| compound | space group | method | energy separation between the two highest valence bands [eV] |
|---|---|---|---|
| Cs4BiPa3O12 | Im-3m | DFT-r2SCAN | 0.00 |
| Bi2TaO5F | Pca21 | DFT-r2SCAN | 0.01 |
| Ba3SrPa2N6 | C2/m | DFT-r2SCAN | 0.36 |
| C16H16Cl2O2Sn | Cc | r2SCAN+rVV10 | 0.00 |
| Zr3Br4Cl2 | P3m1 | r2SCAN+rVV10 | 0.05 |
| TlCd(NO2)3 | R3 | DFT-r2SCAN | 0.00 |
| Na2LiBN2 | C2/m | DFT-r2SCAN | 0.03 |
| Na4TlY3O8 | R-3m | DFT-r2SCAN | 0.16 |
| RaTlBi | P3m1 | r2SCAN+rVV10 | 0.76 |
| wurtzstannite Cu2HgGeS4 | - | DFT-r2SCAN | 0.00 |
| Ba2AlSbS5 | Pnma | r2SCAN+rVV10 | 0.00 |
| CdTe (cadmium(II) telluride) | Pbca | r2SCAN+rVV10 | 0.07 |
| Tl2Cd3Cl8 | C2/m | r2SCAN+rVV10 | 0.07 |
| anatase-type tin(IV) oxide | - | DFT-r2SCAN | 0.00 |
| RbPbYO3 | P21/m | r2SCAN+rVV10 | 0.06 |
| Ca4Se3S | P2/c | r2SCAN+rVV10 | 0.00 |
| Tl2Te3 (dithallium tritelluride) | C2/c | r2SCAN+rVV10 | 0.01 |
| P2Te2S9 | Cc | r2SCAN+rVV10 | 0.00 |
| BaDyCuTe3 | Cmcm | r2SCAN+rVV10 | 0.01 |
| C8H8Br2N2O3 | Cc | r2SCAN+rVV10 | 0.00 |
| RbTaCl6 | C2/c | r2SCAN+rVV10 | 0.00 |
| NbH10C4OS2Cl3 | P1 | r2SCAN+rVV10 | 0.51 |
| RbNa2Ag3As2 | R-3m | r2SCAN+rVV10 | 0.00 |
| C14H13NOS | P21 | r2SCAN+rVV10 | 0.00 |